Computed values

tantalum oxide (Ta₂O₅) (C2), (100) surface plane
functional: band alignment in G0W0 (on r²SCAN's bands)
remark: the crystal distorts in a learned potential
G0W0 ionization potential: 10.74 eV
electron affinity χ of the lowest-energy surface from G_0W_0: 6.83 eV
experiment: Ta2O5 (phase not stated): electron affinity = 3.3 eV

CsMgAs (P4/nmm), (001) surface
functional: band alignment in G0W0 (on r²SCAN's bands)
G0W0 ionization potential: 2.33 eV
electron affinity χ of the lowest-energy surface from G_0W_0: 0.01 eV

TlCl3 (Pnnm), (013) surface
functional: band alignment in G0W0 (on r²SCAN's bands)
G0W0 ionization potential: 9.49 eV
E_vac − E_CBM (G_0W_0): 6.55 eV

cesium barium strontium oxide (Cs₂Ba₂SrO₄) (R3̄m), (0001) surface plane
functional: band alignment in G0W0 (on r²SCAN's bands)
G0W0 ionization potential: 2.76 eV
electron affinity χ of the lowest-energy surface from G_0W_0: -0.39 eV

yttrium scandium rhodium telluride (YScRh₂Te₂) (I4̄2d), (110) surface plane
functional: band alignment in G0W0 (on r²SCAN's bands)
remark: about 0.3 eV more on a face of like energy
G0W0 ionization potential: 3.83 eV
E_vac − E_CBM (G_0W_0): 3.05 eV

(001) Sr₄Bi₂ScAlO₁₂ surface (P1̄), against: water
functional: band alignment in G0W0 (on r²SCAN's bands)
remark: from the mean of two faces 2.0 eV apart
G0W0 ionization potential: 6.44 eV
E_vac − E_CBM (G_0W_0): 2.84 eV
conduction-band margin for H₂ generation at pH 7 from one-shot GW: 1.18 eV
G0W0 driving force for oxygen evolution at pH 7: 1.18 eV
limiting overpotential available for splitting neutral water at the most stable facet from one-shot GW: 1.18 eV

(001) SnMoO₄F₂ surface (P1̄)
functional: band alignment in G0W0 (on r²SCAN's bands)
G0W0 ionization potential: 10.27 eV
electron affinity χ of the lowest-energy surface from G_0W_0: 6.55 eV

(121) K₄Ba₈SbAs₃O₄ surface (Pm)
functional: band alignment in G0W0 (on r²SCAN's bands)
G0W0 ionization potential: 2.64 eV
E_vac − E_CBM (G_0W_0): 1.00 eV

(010) Ba₂WO₂N₂ surface (P2₁/c)
functional: G₀W₀@r²SCAN, with the vacuum from r²SCAN
G0W0 ionization potential: 4.31 eV
E_vac − E_CBM (G_0W_0): -0.30 eV

(0001) BaMg₃CrO₄(PO₄)₂ surface (P3̄)
functional: band alignment in G0W0 (on r²SCAN's bands)
G0W0 ionization potential: 10.64 eV
electron affinity χ of the lowest-energy surface from G_0W_0: 5.31 eV

titanium tin molybdenum oxide (TiSnMoO₇) (P2₁/m), (001) surface plane
functional: band alignment in G0W0 (on r²SCAN's bands)
G0W0 ionization potential: 9.89 eV
electron affinity χ of the lowest-energy surface from G_0W_0: 6.24 eV

lithium praseodymium oxide (LiPrO₂) (P2₁/c), (111̄) surface plane, against: Si
functional: band alignment in G0W0 (on r²SCAN's bands)
remark: about 0.4 eV more on a face of like energy; 4f levels left out
G0W0 ionization potential: 5.43 eV
E_vac − E_CBM (G_0W_0): -0.27 eV
G0W0 hole injection barrier from silicon at the most stable surface: -0.50 eV
G0W0 min(CBO, VBO) vs. Si: -0.50 eV

(100) Zn₃SnO₂F₆ surface (P2/m)
functional: band alignment in G0W0 (on r²SCAN's bands)
G0W0 ionization potential: 10.50 eV
electron affinity χ of the lowest-energy surface from G_0W_0: 4.79 eV

InGaF6 (R-3), (01-15) surface
functional: band alignment in G0W0 (on r²SCAN's bands)
G0W0 ionization potential: 13.80 eV
electron affinity χ of the lowest-energy surface from G_0W_0: 4.61 eV

Ca2Y2HfSi3O13 (P21/m), (010) surface
functional: G₀W₀@r²SCAN, with the vacuum from r²SCAN
G0W0 ionization potential: 7.86 eV
E_vac − E_CBM (G_0W_0): -0.08 eV

(001) FrLi₃Al₈Sb₄Te₈ surface (I4̄m2)
functional: band alignment in G0W0 (on r²SCAN's bands)
G0W0 ionization potential: 2.63 eV
electron affinity χ of the lowest-energy surface from G_0W_0: 0.32 eV